DFT results

## CeCuSn in P6_3/mmc, hexagonal
r²SCAN results
avg. Im ε_inter for λ from 800 to 2500 nm: 26

## Sr5In3 in I4/mcm, tetragonal
r²SCAN results
avg. Im ε_inter for λ from 800 to 2500 nm: 22